First-principles data

r2SCAN run on ThCr2Si2-type LaNi2As2 finished: Ni d-band mismatch vs. Cu (occupied states) = 0.99 eV